First-principles data

Task: estimate the r²SCAN+rVV10 result for Rb2AgAsSe4 [Fddd, orthorhombic].
Answer: net magnetization 0.00 Bohr magnetons per atom